First-principles data

orthorhombic ReAlSi [Fmm2] / r2SCAN meta-GGA / conduction-band effective mass: 0.50 m_e
tetragonal strontium molybdate / r2SCAN meta-GGA / conduction-band effective mass: 2.82 m_e
rhombohedral CaIn2Te4 [R-3m] / r²SCAN+rVV10 / conduction-band effective mass: 0.12 m_e
Cu3VSe2S2 [Cmm2] / r2SCAN meta-GGA / conduction-band effective mass: 2.14 m_e
trigonal potassium tellurite (K2TeO3) [P-3] / r²SCAN+rVV10, without spin-orbit coupling / conduction-band effective mass: 1.24 m_e
delafossite silver chromite [R-3m] / r²SCAN+U / conduction-band effective mass: 0.90 m_e
BiNbO4 [I41/a] / r2SCAN meta-GGA / conduction-band effective mass: 1.20 m_e
trigonal CaCd2As2 [P-3m1] / r²SCAN+rVV10 / conduction-band effective mass: 0.10 m_e
rhombohedral ordered In0.5Ga0.5SiTe3 [R3] / r²SCAN+rVV10 / conduction-band effective mass: 0.39 m_e
monoclinic Cd5Te4Cl2 [C2/c] / r²SCAN+rVV10 / conduction-band effective mass: 0.14 m_e
cubic Sr2YPaO6 [Fm-3m] / r2SCAN meta-GGA (remark: or more) / conduction-band effective mass: 50.00 m_e
monoclinic PbSnI4 [P2/m] / r2SCAN meta-GGA / conduction-band effective mass: 0.38 m_e
Sc2O2ICl [Pmm2] / r²SCAN+D4 / conduction-band effective mass: 1.68 m_e
double perovskite Ba2CdWO6 / r2SCAN meta-GGA / conduction-band effective mass: 1.87 m_e
CuPt-ordered In0.5Ga0.5P [R3m] / r2SCAN meta-GGA / conduction-band effective mass: 0.12 m_e; vs expt.: In0.5Ga0.5P (partially ordered, R3m): electron mass 0.08 m_e (film, from linear shift of interface free-electron to acceptor line in GaAs/In0.5Ga0.5P heterostructure, magneto-photoluminescence)
cubic Cu4TiTe4 [P-43m] / r²SCAN+rVV10 / conduction-band effective mass: 2.76 m_e